Relaxed structures from a DFT study of Zn on Hf's site near the interface of amorphous HfO2 on amorphous In3GaZn2O8

They can include metastable forms and reference structures, such as a clean host or a free molecule. Learned potentials proposed many of the starting structures, and made any amorphous part.

A periodic cell (Ga10Hf39In30O160Zn21, charge -2), relaxed in r2SCAN:
260
Lattice="11 0 0 0 11 0 0 0 26.6804" pbc="T T T"
O 5.246 3.342 0.025
In 1.712 9.282 0.277
O 4.35 5.847 0.351
O 5.095 10.988 0.5
Ga 0.814 4.095 0.724
O 3.463 8.305 0.743
In 9.645 1.855 0.928
O 10.492 5.426 0.946
Zn 5.014 1.787 1.109
O 0.374 7.826 1.148
O 7.047 5.36 1.365
Zn 6.923 7.419 1.408
O 7.42 9.701 1.47
O 8.842 7.38 1.777
In 9.614 9.408 1.787
O 0.696 10.247 1.924
In 1.876 0.977 1.962
O 0.602 2.654 1.965
Zn 5.736 4.115 1.985
O 1.933 5.086 1.961
In 4.877 9.513 1.96
In 3.627 6.561 2.131
Zn 7.224 0.469 2.237
In 8.856 5.249 2.366
Ga 0.697 6.462 2.397
O 9.242 0.432 2.464
O 3.551 2.153 2.453
O 6.412 2.285 2.47
O 9.131 3.2 2.799
O 5.387 7.626 2.772
O 3.128 10.416 2.942
Zn 3.027 3.836 3.261
O 4.634 5.006 3.346
O 2.071 7.351 3.319
O 5.78 10.723 3.542
O 10.518 5.888 3.693
In 1.523 9.274 3.703
Zn 4.229 0.859 3.843
Zn 7.649 2.483 3.936
O 10.266 9.129 3.916
In 10.991 3.422 3.989
O 0.674 1.302 4.296
O 7.896 5.618 4.272
In 9.924 0.171 4.494
In 5.787 6.511 4.607
In 9.222 7.396 4.602
O 1.874 3.957 4.782
O 7.979 0.703 4.932
O 7.263 8.073 4.908
In 6.63 9.934 5.301
O 3.487 1.338 5.506
O 7.049 3.098 5.699
O 9.803 3.668 5.674
O 3.837 6.894 5.656
O 1.848 9.312 5.769
Ga 8.094 4.647 5.874
In 1.525 1.143 6.233
In 2.603 5.263 6.213
O 4.741 9.701 6.342
O 6.293 5.498 6.368
O 10.63 0.034 6.521
O 9.892 7.896 6.527
Ga 3.354 8.453 6.505
Ga 4.252 0.403 6.905
In 7.628 1.42 6.938
Zn 5.489 3.588 6.87
Zn 0.284 9.162 6.944
O 7.452 10.348 7.201
O 5.563 1.563 7.421
O 3.81 4.223 7.507
O 8.786 5.29 7.496
O 1.014 5.517 7.484
In 10.573 3.968 7.679
O 2.727 0.298 7.911
O 0.842 2.242 7.932
Ga 9.134 7.041 7.924
O 9.062 2.308 8.096
Zn 6.355 6.057 8.169
O 2.85 8.075 8.252
In 10.304 0.563 8.563
O 7.53 7.552 8.749
O 6.322 4.069 8.817
O 0.486 9.739 8.843
Zn 1.471 6.719 8.966
In 7.018 9.672 9.09
Zn 2.132 1.914 9.35
O 10.401 7.007 9.28
Zn 5.412 1.301 9.421
In 2.631 9.777 9.507
In 4.303 4.451 9.554
O 4.966 10.369 9.598
O 7.276 1.178 9.728
O 9.047 10.012 9.735
In 8.009 3.338 9.755
O 10.044 4.218 9.809
O 5.269 6.421 9.828
O 3.98 2.43 9.891
O 2.643 5.634 10.235
Ga 10.506 8.781 10.244
O 10.427 1.185 10.522
O 2.309 0.431 10.736
O 1.335 8.008 10.693
Ga 9.797 5.889 10.776
In 7.009 7.052 10.998
In 3.758 7.176 11.119
O 1.649 2.943 11.192
O 8.001 5.242 11.171
O 6.646 9.083 11.17
In 8.529 0.542 11.265
O 9.162 7.643 11.334
In 10.601 3.014 11.604
O 3.546 9.141 11.594
Ga 5.15 10.117 11.572
O 8.488 2.675 11.776
Zn 0.765 0.368 11.85
In 3.557 1.907 11.933
O 4.057 4.065 12.093
In 2.026 4.773 12.11
O 10.804 9.674 12.067
O 5.429 0.881 12.238
O 10.868 5.227 12.176
O 5.403 6.754 12.547
In 1.351 8.336 12.776
Zn 8.043 4.197 12.913
In 9.135 8.776 13.107
O 8.076 10.678 13.06
O 10.816 1.484 13.156
O 2.596 6.58 13.163
Ga 4.979 5.095 13.272
O 2.606 0.976 13.563
O 5.216 9.844 13.68
O 6.391 4.088 13.812
O 10.72 7.491 13.866
O 1.227 3.909 13.957
Zn 5.876 8.035 14.002
O 7.729 7.681 14.08
Hf 6.354 0.422 14.24
Zn 3.386 10.36 14.345
O 9.207 4.563 14.41
Hf 10.975 5.577 14.386
O 2.255 8.76 14.648
Zn 9.784 0.692 14.693
Hf 1.186 2.011 14.701
O 4.302 5.296 15.001
O 5.191 1.923 15.109
O 8.073 0.459 15.404
Hf 3.134 6.999 15.356
O 0.484 10.917 15.379
Zn 8.282 6.707 15.595
O 10.44 2.406 15.658
O 4.901 7.973 15.684
Hf 5.805 3.902 15.796
O 1.487 5.912 15.824
O 2.461 2.359 16.231
O 9.999 5.947 16.246
O 5.856 10.761 16.188
O 3.116 10.712 16.287
O 7.472 2.818 16.379
Hf 9.266 3.843 16.44
O 6.913 5.473 16.391
Hf 1.366 9.729 16.701
Hf 4.338 1.194 16.88
O 7.646 7.947 17.061
Hf 5.815 8.936 17.224
Hf 7.793 0.93 17.337
O 2.489 7.838 17.261
O 4.623 3.409 17.351
O 10.794 8.289 17.387
O 0.165 4.122 17.575
Hf 0.654 6.415 17.674
O 9.471 10.694 17.669
Hf 2.058 3.329 17.916
O 9.261 2.115 18.188
O 8.636 4.672 18.195
O 5.957 1.291 18.335
Hf 7.094 6.031 18.369
O 5.306 7.406 18.449
Hf 9.043 8.81 18.368
O 4.495 9.923 18.522
O 7.222 10.031 18.536
O 1.294 10.675 18.472
O 3.373 1.872 18.692
O 2.201 5.202 18.715
O 0.922 2.148 19.103
Hf 10.501 0.585 19.222
O 5.957 4.835 19.319
Hf 10.069 3.702 19.433
Hf 3.615 8.169 19.419
Hf 5.25 3.015 19.491
O 10.694 5.882 19.5
O 8.355 7.195 19.515
O 1.507 7.736 19.744
O 10.017 9.504 20.001
Hf 2.492 0.718 20.145
Hf 5.893 10.714 20.054
O 6.836 2.499 20.536
O 9.833 1.963 20.63
O 4.524 1.061 20.749
O 8.707 4.512 20.7
Hf 1.533 5.782 20.661
O 3.629 6.587 20.675
O 2.711 9.74 20.754
O 5.065 9.047 20.912
O 0.617 0.198 21.008
O 0.482 4.001 21.032
O 4.255 3.711 21.153
Hf 9.301 6.331 21.214
Hf 0.701 9.087 21.209
O 7.324 10.663 21.393
O 2.276 1.933 21.761
O 0.119 6.986 21.877
Hf 0.239 2.15 22.144
Hf 7.562 3.505 22.057
O 8.037 7.634 22.096
Hf 4.397 5.507 22.26
O 6.395 5.221 22.387
O 2.252 5.632 22.554
Hf 3.884 9.147 22.617
Hf 4.156 2.18 22.685
Hf 8.21 9.543 22.685
O 1.954 8.562 22.829
O 10.232 9.394 22.799
O 4.187 0.049 23.119
O 8.931 2.389 23.101
O 8.833 5.372 23.085
O 6.193 2.387 23.258
O 4.764 7.384 23.276
O 0.63 0.651 23.73
O 4.054 4.07 23.673
O 0.516 3.23 23.811
Hf 7.285 6.588 23.794
Hf 1.336 6.853 23.858
O 7.217 8.684 24.241
O 8.636 10.863 24.294
Zn 9.844 4.216 24.52
Hf 7.625 1.737 24.613
O 3.269 1.861 24.604
Hf 10.543 10.245 24.708
O 6.149 0.25 24.924
O 10.888 5.977 24.909
O 3.738 9.213 24.852
O 5.746 5.813 25.001
O 2.81 6.307 25.078
Hf 1.173 1.952 25.249
Hf 4.147 0.129 25.26
O 8.057 3.548 25.31
O 0.621 8.522 25.252
O 8.289 6.486 25.585
Hf 4.506 7.417 25.599
Hf 3.886 4.382 25.653
Hf 7.301 9.935 26.06
O 10.883 0.561 26.206
O 10.642 3.118 26.233
Zn 7.021 4.835 26.197
O 9.306 9.155 26.247
O 2.205 3.538 26.306
Hf 10.028 7.092 26.347
O 2.43 0.316 26.547
O 7.967 0.988 26.614
O 6.031 8.343 26.577

A periodic cell (Ga10Hf39In30O160Zn21), relaxed in r2SCAN:
260
Lattice="11 0 0 0 11 0 0 0 26.6804" pbc="T T T"
O 5.031 3.282 0.102
In 1.75 9.175 0.249
O 4.319 5.803 0.337
O 5.054 10.93 0.507
Ga 0.909 4.178 0.771
O 10.402 5.22 0.778
O 3.506 8.259 0.752
In 9.515 1.834 0.928
O 0.504 7.603 1.062
Zn 4.921 1.715 1.157
O 0.46 2.547 1.522
O 7.004 5.41 1.48
Zn 6.954 7.497 1.514
O 7.4 9.587 1.499
O 8.93 7.319 1.654
In 9.587 9.378 1.788
O 0.653 10.133 1.826
Zn 5.701 4.067 1.912
In 1.745 0.932 1.976
In 4.821 9.487 1.997
O 1.929 5.01 2.066
In 3.676 6.5 2.146
Zn 7.179 0.406 2.204
O 6.411 2.254 2.424
In 8.87 5.227 2.352
O 9.207 0.387 2.46
O 3.429 2.104 2.462
Ga 0.773 6.461 2.476
O 9.155 3.181 2.833
O 5.374 7.614 2.803
O 3.051 10.396 2.918
O 2.141 7.338 3.342
Zn 3.1 3.752 3.419
O 4.647 4.954 3.355
O 5.736 10.712 3.527
O 10.538 5.845 3.666
In 1.497 9.238 3.716
Zn 4.164 0.805 3.842
Zn 7.594 2.46 3.934
O 10.269 9.099 3.897
O 0.653 1.371 4.148
In 10.947 3.5 4.051
O 7.949 5.635 4.287
In 9.911 0.184 4.477
In 5.798 6.506 4.627
In 9.225 7.385 4.668
O 7.266 8.097 4.848
O 7.963 0.7 4.926
O 1.851 3.92 4.853
In 6.62 9.943 5.306
O 3.469 1.374 5.485
O 7.043 3.101 5.694
O 9.789 3.681 5.723
O 3.853 6.886 5.665
O 1.844 9.266 5.754
Ga 8.084 4.649 5.9
In 1.513 1.263 6.19
In 2.608 5.282 6.268
O 4.717 9.73 6.303
O 6.303 5.501 6.374
O 10.684 0.093 6.459
O 9.895 7.941 6.549
Ga 3.362 8.452 6.508
Ga 4.222 0.422 6.9
Zn 5.488 3.587 6.893
In 7.617 1.425 6.953
Zn 0.31 9.198 6.951
O 7.453 10.349 7.194
O 5.548 1.565 7.407
O 3.81 4.221 7.528
O 8.786 5.33 7.501
O 0.998 5.562 7.488
In 10.566 4.009 7.719
O 2.69 0.327 7.88
O 0.841 2.289 7.922
Ga 9.134 7.077 7.948
O 9.061 2.317 8.096
Zn 6.367 6.063 8.185
O 2.853 8.096 8.251
In 10.32 0.591 8.55
O 7.522 7.576 8.75
O 6.325 4.074 8.811
O 0.481 9.771 8.83
Zn 1.467 6.751 8.986
In 7.015 9.694 9.095
Zn 2.132 1.937 9.345
O 10.402 7.029 9.293
Zn 5.403 1.308 9.421
In 2.632 9.804 9.499
In 4.31 4.463 9.584
O 4.945 10.377 9.586
O 7.269 1.178 9.709
O 9.052 10.031 9.723
In 8.005 3.348 9.765
O 10.038 4.24 9.818
O 5.274 6.428 9.832
O 3.98 2.442 9.888
O 2.644 5.662 10.24
Ga 10.505 8.808 10.25
O 10.433 1.205 10.513
O 2.307 0.453 10.728
O 1.334 8.046 10.687
Ga 9.794 5.913 10.791
In 7.011 7.074 11.007
In 3.768 7.201 11.114
O 1.653 2.966 11.19
O 8 5.261 11.173
O 6.635 9.103 11.163
In 8.534 0.556 11.251
O 9.159 7.667 11.341
In 10.604 3.031 11.603
O 3.535 9.158 11.61
Ga 5.139 10.133 11.568
Zn 0.767 0.388 11.847
O 8.489 2.686 11.772
In 3.556 1.921 11.931
O 4.063 4.084 12.079
In 2.03 4.794 12.112
O 10.807 9.696 12.073
O 5.426 0.893 12.231
O 10.87 5.245 12.183
O 5.401 6.769 12.546
In 1.358 8.358 12.779
Zn 8.057 4.214 12.91
O 8.076 10.697 13.047
In 9.142 8.799 13.114
O 10.818 1.506 13.155
O 2.59 6.597 13.184
Ga 4.99 5.105 13.263
O 2.604 0.991 13.565
O 5.214 9.856 13.679
O 6.4 4.093 13.798
O 10.726 7.511 13.876
O 1.231 3.93 13.963
Zn 5.879 8.05 13.993
O 7.731 7.699 14.075
Hf 6.366 0.424 14.224
Zn 3.386 10.37 14.339
O 9.209 4.595 14.415
Hf 10.984 5.597 14.388
Zn 9.782 0.714 14.681
Hf 1.186 2.03 14.697
O 2.249 8.771 14.677
O 4.319 5.298 14.998
O 5.204 1.929 15.095
O 8.084 0.438 15.404
Hf 3.146 6.996 15.352
O 0.486 10.939 15.38
Zn 8.295 6.713 15.574
O 10.434 2.42 15.667
O 4.907 7.977 15.678
Hf 5.823 3.897 15.775
O 1.497 5.92 15.845
O 2.465 2.373 16.231
O 5.862 10.764 16.182
O 10.009 5.957 16.264
O 3.118 10.723 16.289
O 7.489 2.807 16.381
Hf 9.265 3.864 16.437
O 6.954 5.454 16.383
Hf 1.369 9.742 16.675
Hf 4.348 1.203 16.855
O 7.656 7.946 17.053
Hf 5.827 8.938 17.207
Hf 7.804 0.921 17.328
O 4.656 3.406 17.344
O 2.523 7.835 17.294
O 10.813 8.29 17.386
O 0.153 4.111 17.593
Hf 0.656 6.418 17.673
O 9.495 10.687 17.666
Hf 2.037 3.319 17.917
O 9.255 2.084 18.25
O 8.636 4.646 18.22
O 5.958 1.28 18.321
Hf 9.053 8.809 18.346
Hf 7.093 6.022 18.352
O 5.316 7.391 18.432
O 4.504 9.909 18.52
O 7.24 10.03 18.526
O 1.3 10.677 18.476
O 3.376 1.878 18.683
O 2.2 5.183 18.732
O 0.915 2.148 19.139
Hf 10.499 0.568 19.235
O 5.985 4.819 19.338
Hf 3.603 8.151 19.348
Hf 5.253 3.003 19.449
Hf 10.059 3.675 19.447
O 10.694 5.847 19.518
O 8.372 7.181 19.488
O 1.483 7.716 19.728
O 10.01 9.499 20.017
Hf 5.923 10.714 20.039
Hf 2.515 0.682 20.105
O 6.819 2.437 20.531
Hf 1.528 5.781 20.65
O 4.529 1.039 20.739
O 9.847 1.933 20.707
O 8.722 4.491 20.737
O 3.615 6.601 20.673
O 2.735 9.705 20.718
O 5.111 9.05 20.904
O 0.654 0.187 21.011
O 4.288 3.689 21.143
O 0.488 3.982 21.087
Hf 9.299 6.337 21.17
Hf 0.723 9.075 21.19
O 7.356 10.695 21.384
O 2.32 1.926 21.746
O 0.111 6.985 21.878
Hf 7.489 3.5 22.021
O 8.023 7.652 22.045
Hf 0.333 2.14 22.097
Hf 4.378 5.487 22.22
O 6.377 5.222 22.356
O 2.248 5.611 22.547
Hf 3.925 9.12 22.567
Hf 8.251 9.551 22.638
Hf 4.202 2.146 22.651
O 1.988 8.543 22.796
O 10.269 9.405 22.814
O 4.197 0.018 23.116
O 8.789 5.425 23.08
O 8.817 2.575 23.231
O 6.188 2.364 23.314
O 4.838 7.367 23.263
O 4.037 4.039 23.64
O 0.814 0.536 23.715
Hf 7.225 6.63 23.721
Hf 1.349 6.867 23.823
O 0.44 3.086 23.908
Zn 9.921 4.288 24.212
O 7.268 8.697 24.206
O 8.678 10.89 24.251
O 3.361 1.842 24.637
Hf 7.615 1.677 24.655
Hf 10.57 10.264 24.685
O 10.896 5.958 24.847
O 3.739 9.166 24.846
O 6.179 0.17 24.904
O 5.711 5.759 24.975
O 2.812 6.3 25.053
Hf 1.348 1.81 25.196
O 0.62 8.518 25.235
Hf 4.186 0.06 25.25
O 8.285 6.48 25.52
Hf 3.846 4.36 25.605
Hf 4.501 7.389 25.598
O 9.104 3.169 25.846
O 7.648 3.421 25.781
Hf 7.327 9.845 26.047
O 10.779 0.82 26.078
O 2.002 3.627 26.123
O 9.353 9.158 26.246
Zn 7.002 5.182 26.285
Hf 10.047 7.046 26.32
O 2.373 0.242 26.475
O 6.078 8.251 26.532
O 7.903 0.824 26.664

A periodic cell (Ga10Hf39In30O160Zn21, charge +1, net moment 1 μB), relaxed in r2SCAN:
260
Lattice="11 0 0 0 11 0 0 0 26.6804" pbc="T T T"
In 1.69 9.243 0.274
O 4.335 5.708 0.365
O 5.08 10.994 0.509
Ga 0.845 4.069 0.722
O 3.452 8.25 0.732
In 9.68 1.814 0.948
O 10.514 5.406 0.91
Zn 5.106 1.87 1.036
O 0.325 7.823 1.129
O 7.05 5.247 1.332
Zn 6.891 7.348 1.376
O 7.406 9.656 1.466
O 8.813 7.324 1.621
In 9.612 9.368 1.779
In 1.924 0.953 1.942
O 0.707 10.235 1.926
O 0.624 2.614 1.952
O 1.922 5.064 1.977
In 4.872 9.499 1.959
In 3.627 6.505 2.127
Zn 7.222 0.432 2.231
Zn 5.895 4.127 2.334
In 8.884 5.241 2.342
O 3.608 2.161 2.384
Ga 0.691 6.46 2.38
O 9.226 0.396 2.467
O 6.424 2.281 2.503
O 5.392 7.59 2.739
O 9.152 3.187 2.791
O 3.147 10.411 2.937
Zn 3.021 3.792 3.251
O 2.072 7.35 3.282
O 4.615 5.005 3.444
O 5.801 10.713 3.529
O 10.487 5.923 3.67
In 1.532 9.269 3.704
Zn 4.257 0.87 3.817
O 10.242 9.095 3.889
Zn 7.724 2.425 3.958
In 0.012 3.37 3.98
O 7.861 5.603 4.247
O 0.678 1.273 4.293
In 9.935 0.129 4.507
In 5.765 6.552 4.637
In 9.224 7.383 4.652
O 1.877 3.952 4.771
O 7.258 8.062 4.944
O 7.999 0.701 4.96
In 6.63 9.94 5.308
O 3.497 1.355 5.475
O 7.068 3.096 5.711
O 9.817 3.663 5.654
O 3.84 6.923 5.658
Ga 8.136 4.633 5.841
O 1.845 9.322 5.763
In 1.534 1.136 6.232
In 2.619 5.274 6.181
O 4.738 9.726 6.327
O 6.268 5.465 6.379
O 10.633 0.036 6.533
O 9.91 7.918 6.542
Ga 3.352 8.481 6.519
Ga 4.259 0.432 6.887
Zn 5.525 3.602 6.858
In 7.644 1.414 6.984
Zn 0.305 9.176 6.974
O 7.422 10.355 7.209
O 5.559 1.618 7.408
O 8.799 5.318 7.446
O 3.858 4.248 7.482
O 1.054 5.504 7.487
In 10.583 3.973 7.683
O 2.741 0.313 7.898
O 0.856 2.253 7.927
Ga 9.144 7.059 7.933
O 9.085 2.332 8.1
Zn 6.378 6.061 8.188
O 2.842 8.094 8.258
In 10.329 0.582 8.579
O 7.534 7.555 8.745
O 6.331 4.085 8.805
O 0.502 9.758 8.865
Zn 1.472 6.73 8.975
In 7.022 9.671 9.101
O 10.415 7.017 9.275
Zn 5.411 1.318 9.43
Zn 2.128 1.938 9.36
In 2.644 9.805 9.51
In 4.317 4.466 9.574
O 4.974 10.389 9.59
O 7.282 1.208 9.698
O 9.052 10.034 9.733
In 8.014 3.364 9.761
O 10.046 4.247 9.8
O 5.273 6.43 9.828
O 3.979 2.451 9.886
O 2.644 5.642 10.236
Ga 10.514 8.799 10.258
O 10.435 1.198 10.543
O 2.305 0.458 10.739
O 1.321 7.996 10.717
Ga 9.804 5.914 10.783
In 7.006 7.065 11.023
In 3.749 7.197 11.103
O 1.646 2.96 11.202
O 8.008 5.263 11.173
O 6.646 9.099 11.174
In 8.521 0.565 11.257
O 9.171 7.67 11.328
In 10.597 3.041 11.599
O 3.536 9.16 11.572
Ga 5.143 10.132 11.567
O 8.486 2.696 11.773
Zn 0.772 0.397 11.877
In 3.555 1.928 11.938
O 4.05 4.08 12.097
In 2.02 4.793 12.121
O 10.813 9.698 12.09
O 5.427 0.899 12.226
O 10.857 5.238 12.191
O 5.38 6.77 12.539
In 1.328 8.331 12.797
Zn 8.058 4.22 12.917
In 9.13 8.797 13.107
O 8.079 10.711 13.064
O 10.787 1.517 13.173
O 2.581 6.59 13.201
Ga 4.976 5.112 13.27
O 2.576 0.991 13.562
O 5.193 9.86 13.658
O 6.397 4.111 13.799
O 10.694 7.492 13.892
O 1.208 3.921 13.967
O 7.71 7.686 14.046
Zn 5.859 8.054 13.983
Hf 6.346 0.429 14.225
Zn 3.368 10.364 14.336
O 9.181 4.598 14.449
Hf 10.958 5.577 14.408
Zn 9.736 0.737 14.68
Hf 1.168 2.023 14.71
O 2.22 8.776 14.681
O 4.32 5.307 15.013
O 5.192 1.95 15.084
O 8.051 0.448 15.428
Hf 3.121 6.992 15.357
O 0.451 10.974 15.393
Zn 8.287 6.73 15.562
O 10.392 2.461 15.676
O 4.88 7.982 15.663
Hf 5.819 3.906 15.77
O 1.471 5.907 15.857
O 2.434 2.411 16.24
O 5.804 10.761 16.152
O 9.98 5.96 16.303
O 3.082 10.75 16.279
O 7.469 2.812 16.416
O 7.002 5.427 16.402
Hf 9.217 3.903 16.506
Hf 1.342 9.753 16.671
Hf 4.322 1.224 16.837
O 7.629 7.964 17.025
Hf 5.798 8.95 17.187
O 4.661 3.416 17.343
O 2.494 7.84 17.283
Hf 7.786 0.942 17.353
O 10.795 8.312 17.363
O 0.096 4.109 17.644
Hf 0.649 6.451 17.683
O 9.484 10.71 17.68
Hf 1.98 3.326 17.937
O 5.916 1.27 18.297
O 9.235 2.095 18.296
O 8.589 4.646 18.335
Hf 9.032 8.829 18.317
Hf 7.038 6.048 18.359
O 5.298 7.388 18.41
O 4.473 9.899 18.515
O 7.215 10.04 18.5
O 1.277 10.678 18.475
O 3.343 1.897 18.674
O 2.181 5.194 18.718
O 0.867 2.128 19.147
Hf 10.472 0.571 19.265
Hf 5.223 3.001 19.418
O 5.957 4.832 19.364
Hf 3.593 8.145 19.362
Hf 10.039 3.698 19.51
O 10.665 5.896 19.52
O 8.318 7.22 19.471
O 1.484 7.722 19.719
O 10.008 9.462 20
Hf 5.893 10.69 20.029
Hf 2.506 0.653 20.074
O 6.866 2.445 20.414
O 4.532 1.038 20.71
Hf 1.532 5.791 20.654
O 3.629 6.579 20.659
O 2.728 9.694 20.729
O 9.813 1.969 20.782
O 8.771 4.565 20.939
O 5.098 9.033 20.904
O 0.643 0.177 21.009
O 0.541 3.994 21.016
Hf 9.302 6.459 21.128
O 4.335 3.674 21.152
Hf 0.714 9.077 21.204
O 7.354 10.714 21.347
O 2.327 1.912 21.687
O 0.117 7.003 21.877
Hf 7.411 3.42 21.973
Hf 0.377 2.154 22.112
O 7.987 7.676 22.068
Hf 4.4 5.472 22.218
O 6.448 5.189 22.405
O 2.276 5.64 22.539
Hf 3.918 9.101 22.592
Hf 8.202 9.585 22.649
Hf 4.144 2.121 22.662
O 1.975 8.539 22.817
O 10.214 9.403 22.788
O 4.182 0.001 23.104
O 6.162 2.306 23.219
O 8.822 2.566 23.244
O 8.912 5.525 23.154
O 4.874 7.342 23.256
O 4.035 4.036 23.623
O 0.64 0.633 23.728
O 0.556 3.2 23.802
Hf 7.15 6.687 23.783
Hf 1.325 6.846 23.844
O 7.202 8.738 24.218
O 8.619 10.946 24.255
Zn 9.946 4.156 24.546
O 3.254 1.817 24.576
Hf 7.507 1.688 24.695
Hf 10.517 10.239 24.69
O 3.748 9.155 24.841
O 6.118 0.187 24.928
O 10.846 5.95 24.863
O 5.702 5.771 25.005
O 2.788 6.276 25.061
O 0.589 8.496 25.236
Hf 4.118 0.079 25.258
Hf 1.186 1.898 25.266
O 8.127 3.552 25.258
O 8.24 6.475 25.498
Hf 3.927 4.275 25.607
Hf 4.441 7.354 25.635
Hf 7.268 9.883 26.071
O 10.864 0.53 26.209
O 10.663 3.088 26.23
Zn 6.931 4.755 26.157
O 9.271 9.152 26.206
O 5.429 3.129 26.297
O 2.244 3.468 26.328
Hf 9.986 7.08 26.32
O 2.407 0.27 26.519
O 6.027 8.283 26.544
O 7.923 1.012 26.651
